Q: What does PET-OMat-S (machine-learned potential) give for GeGaSbSe4 (I-4m2)?
A: The formation energy is -0.18 eV per atom.

Task: estimate the DFT (LDA) result for Cr3Se4 (C2/m, No. 12) (ferromagnetic) (remark: doubtful: it includes the strain energy of another functional's geometry).
Answer: formation energy -0.32 eV per atom

Q: What does DFT (r2SCAN) give for CaSrNb2O6 (Pmm2) (remark: doubtful: it includes the strain energy of another functional's geometry)?
A: The formation energy is -3.03 eV per atom.

Task: estimate the DFT-PBEsol result for Pd5PbGa (R3m, No. 160).
Answer: formation energy -0.26 eV per atom

Q: What does DFT-PBEsol give for TlGa3AlP5 (R3m, No. 160)?
A: The formation energy is -0.28 eV per atom.

Task: estimate the PBE+U result for NaMn2F7 (Cmmm).
Answer: formation energy -2.73 eV per atom

Task: estimate the PET-OMat-S (machine-learned potential) result for WRu2 (P-3m1, No. 164).
Answer: formation energy 0.23 eV per atom

Q: What does MACE-MPA-0 (machine-learned potential) give for Ca2ZrGeO6 (Amm2) (remark: doubtful: it relaxed to a cell whose proportions differ from the given one's by over 8%)?
A: The formation energy is -2.81 eV per atom.